Calculated properties

crystal; space group; case; method; theoretical E_g (direct) [eV]
ordered Ga₀.₆₂₅Al₀.₃₇₅As; R3m, rhombohedral; under uniaxial strain of +0.5% in the [112̄0] direction; r2SCAN meta-GGA; 1.174
K₉NTe₃; Pm3̄m, cubic; -; PBE0-1/3; 1.917